First-principles data

ordered Hf0.5Zr0.5O2 (Pc, #7), aluminum on the zirconium site next to titanium on the hafnium site (Al_{Zr}–Ti_{Hf}), polar orthorhombic phase, Hf and Zr in alternate (001) planes, charge 0, spin 1/2, about C1 symmetry | HSE06 (remark: a lower, rearranged state exists) | summed spin population Σρ(Al) -0.01 electrons | summed spin population Σρ(Hf) -0.01 electrons | summed spin population Σρ(O) 1.03 electrons | summed spin population Σρ(Ti) 0.00 electrons | summed spin population Σρ(Zr) -0.01 electrons
alpha-quartz SiO2, aluminum on the silicon site next to sulfur on the oxygen site (Al_{Si}–S_{O}), charge 0, spin 1/2, about C1 symmetry | DD-PBE0 on HSE06 geometries | summed spin population Σρ(Al) -0.01 electrons | summed spin population Σρ(O) 0.13 electrons | summed spin population Σρ(S) 0.87 electrons | summed spin population Σρ(Si) 0.01 electrons
rutile SnO2, aluminum on the tin site next to indium on the tin site (Al_{Sn}–In_{Sn}), charge -1, spin 1/2, about Cs symmetry | DD-PBE0 on HSE06 geometries | summed spin population Σρ(Al) -0.01 electrons | summed spin population Σρ(In) 0.00 electrons | summed spin population Σρ(O) 1.02 electrons | summed spin population Σρ(Sn) -0.01 electrons
θ-Al2O3 (C2/m, #12), hafnium on the aluminum site (Hf_{Al}), charge 0, spin 1/2, on the Al site with 6 O at a mean 1.93 Å, about Cs symmetry | DD-PBE0 on HSE06 geometries | summed spin population Σρ(Al) 0.21 electrons | summed spin population Σρ(Hf) 0.44 electrons | summed spin population Σρ(O) 0.35 electrons